Computed values

Crystal  Theory  Remark  Result
O2 on a clean Au monolayer on Nb(110) under +8% strain  the mean of r²SCAN and BEEF-vdW  a saddle wasn't confirmed  dissociation barrier of O2 0.61 eV; ΔE for dissociative adsorption of O2 -3.35 eV; surface work function (WF) before interaction with the incident O2 4.45 eV
O2 on monolayer rhenium supported on ruthenium (0001) at a strain of -4.25% and an oxygen coverage of 3/4 monolayer  PET-MAD (a learned potential)  -  dissociation barrier of O2 0.00 eV; ΔE for dissociative adsorption of O2 -6.50 eV